DFT results

According to ωB97X-D3(BJ), gaseous PHCl2⁻ (doublet, anion of: dichlorophosphine) has a harmonic wavenumber (mode 1 of 6 in ascending order) of 40 cm-1, a harmonic wavenumber (mode 2 of 6 in ascending order) of 183 cm-1, a harmonic wavenumber (mode 3 of 6 in ascending order) of 211 cm-1, a harmonic wavenumber (mode 4 of 6 in ascending order) of 249 cm-1, a harmonic wavenumber (mode 5 of 6 in ascending order) of 984 cm-1 and a harmonic wavenumber (mode 6 of 6 in ascending order) of 2487 cm-1.
According to r2SCAN+rVV10, the band of the bend of OH bonded to Hf and Si (mixed with the bend of OH bonded to Si; motion of the slab's own bonds; 2 modes per cell) at the reacting site after the step Hf-O-H* + SiH3(NiPr2) → Hf-O-SiH3* + HNiPr2 (earlier: HfCl4 binds at O-H and loses Cl as HCl, then H2O replaces the grafted group's Cl with OH, releasing HCl (three times)) on SiO2(101) (α-cristobalite, 4.9 single silanols/nm²) (1.6 nm² cell) (remark: such values missed their lab check in r2SCAN+rVV10; the product may have lower forms) has a harmonic wavenumber (intensity-weighted mean) of 1006 cm-1.
According to HSE06, a H interstitial (H_i) in h-BN (P63/mmc) (at the measured lattice, charge -1, C3v symmetry, local vibrational mode: the only one, mainly a stretch of B-H) has a harmonic wavenumber of 2594 cm-1.
At the PBEsol at r2SCAN's lattice level, a H interstitial (H_i) in w-AlN (charge +1, C3v symmetry, local vibrational mode: the only one, mainly a stretch of N-H) shows a harmonic wavenumber of 3457 cm-1.
At the PBEsol level, the band of the scissor of PH2 bonded to Ge (one mode per cell) at the reacting site after the step PH3(g) → PH2* + H* (at the two atoms of one dimer (bare Ge and bare Ge)) on clean, 2×1-reconstructed (001) face of silicon (2.4 nm² cell) (remark: the product may have lower forms) shows a harmonic wavenumber of 1029 cm-1.
According to rev-vdW-DF2, the band of the scissor of NH2 bonded to Si (3 modes per cell) at the reacting site before the step N-H* + Hf(OMe)4 → N-Hf(OMe)3* + MeOH on β-Si3N4(0001) (NH2: 6.0 nm⁻², NH: 6.0 nm⁻²) (1.5 nm² cell) (remark: such values missed their lab check in r2SCAN+rVV10) has a harmonic wavenumber (intensity-weighted mean) of 1481 cm-1.
At the r2SCAN+rVV10 level, the band of the bend of OH bonded to two Hf (the higher in wavenumber of 2 such; one mode per cell) at the reacting site before the step Mo(CO)6 → Mo(CO)5* + CO on hydroxylated m-HfO2(-111) with 2.3 terminal and 2.3 bridging OH groups per nm² (1.3 nm² cell) (remark: such values missed their lab check in r2SCAN+rVV10) shows a harmonic wavenumber of 1088 cm-1 and a harmonic wavenumber with D in place of H of 789 cm-1.
According to ωB97X-D3(BJ), gaseous SnClI2⁻ (singlet, anion of: chlorodiiodotin) has a harmonic wavenumber (mode 1 of 6 in ascending order) of 51 cm-1, a harmonic wavenumber (mode 2 of 6 in ascending order) of 76 cm-1, a harmonic wavenumber (mode 3 of 6 in ascending order) of 89 cm-1, a harmonic wavenumber (mode 4 of 6 in ascending order) of 174 cm-1, a harmonic wavenumber (mode 5 of 6 in ascending order) of 181 cm-1 and a harmonic wavenumber (mode 6 of 6 in ascending order) of 298 cm-1.